Simulation summary

amorphous In-Ga-Zn-O (In:Ga:Zn = 5:1:3), H atom (neighbours Zn at 1.66 Å (which has 4 O), Ga at 1.70 Å (4 O); nearest O at 2.38 and 2.48 Å) at interstitial H (charge -1; as H on metal; nearest metals Zn at 1.7 Å, Ga at 1.7 Å, Zn at 2.8 Å, Zn at 2.9 Å and Ga at 3.1 Å) | DFT-r2SCAN (remark: such values missed their lab check, which had only other elements; a learned potential made the glass; usually not the lowest form at this charge; includes a lasting rearrangement of the glass) | C_Q(²H): 0.071 MHz | quadrupolar asymmetry parameter η_Q: 0.33
amorphous In-Ga-Zn-O (In:Ga:Zn = 2:1:2), H atom (neighbours In at 1.83 Å (which has 4 O), In at 2.10 Å (4 O); nearest O at 2.75 and 2.87 Å) at an O vacancy holding one H (charge +1; as H on metal; the missing O was bonded to 3 In; nearest metals In at 2.1 Å, In at 2.1 Å, In at 2.6 Å, In at 3.3 Å and Zn at 3.5 Å) | HSE06 on r²SCAN geometries (remark: such values missed their lab check, which had only other elements; a learned potential made the glass) | C_Q(²H): 0.057 MHz | quadrupolar asymmetry parameter η_Q: 0.17
InGaZnO4 (amorphous, low density, 5.24 g/cm³), H atom (of a hydroxyl; nearest O at 1.005 and 1.68 Å; its O has Ga at 1.88 Å (which has 4 O), Zn at 1.93 Å (4 O)) at interstitial H (charge +1; as a hydroxyl; nearest metals Ga at 2.5 Å, Zn at 2.5 Å, Zn at 2.9 Å, In at 3.1 Å and In at 3.4 Å) | DFT-r2SCAN (remark: such values missed their lab check, which had only other elements; a learned potential made the glass) | C_Q(²H): 0.183 MHz | quadrupolar asymmetry parameter η_Q: 0.13
amorphous In-Ga-Zn-O (In:Ga:Zn = 10:1:1), H atom (of a hydroxyl; nearest O at 0.967 and 2.25 Å; its O has In at 2.24 Å (which has 6 O), In at 2.40 Å (6 O), In at 2.44 Å (6 O)) at an O vacancy holding two H (charge +2; as one H on metal and a hydroxyl; the missing O was bonded to 4 In; nearest metals In at 2.1 Å, In at 2.2 Å, In at 2.3 Å, In at 2.3 Å and In at 3.4 Å) | LAK on r²SCAN geometries (remark: such values missed their lab check, which had only other elements; a learned potential made the glass) | C_Q(²H): 0.301 MHz | quadrupolar asymmetry parameter η_Q: 0.05